DFT results

HSE06 on r²SCAN geometries run on cubic SrTiO3 (Pm-3m) with Ge on 12.5% of the Ti sites (2.1×10²¹ cm⁻³), periodic array of neutral dopants, at the undoped r2SCAN lattice, no spin-orbit coupling (remark: not checked against measurements) finished: dopant scattering strength for electrons 0.09 eV from the band edge at scattering vector 0.80 Å⁻¹, as rms matrix element times cell volume = 96 eV Å³
TASK on r²SCAN geometries run on Si-doped anatase TiO₂ (I41/amd) with 1.56% of the Ti sites substituted (4.6×10²⁰ cm⁻³), periodic array of neutral dopants, at the undoped r2SCAN lattice, no spin-orbit coupling (remark: not checked against measurements) finished: dopant scattering strength for electrons 0.12 eV from the band edge at scattering vector 0.66 Å⁻¹, as rms matrix element times cell volume = 40 eV Å³
TASK on r²SCAN geometries run on Zn₂SnO₄ (P₄₁₂₂) with Cl at 1.56% of the O positions and a dopant density of 7.7×10^20 cm^-3, periodic array of neutral dopants, site beside 3 Zn and 1 Sn, at the undoped r2SCAN lattice, no spin-orbit coupling (remark: not checked against measurements) finished: dopant scattering strength for electrons 1.11 eV from the band edge at scattering vector 0.63 Å⁻¹, as rms matrix element times cell volume = 36 eV Å³
TASK on r²SCAN geometries run on α-Ga2O3 (R-3c) with Al on 1.56% of the Ga sites (6.5×10²⁰ cm⁻³), periodic array of neutral dopants, at the undoped r2SCAN lattice, no spin-orbit coupling (remark: not checked against measurements) finished: dopant scattering strength for electrons 1.04 eV from the band edge at scattering vector 0.59 Å⁻¹, as rms matrix element times cell volume = 36 eV Å³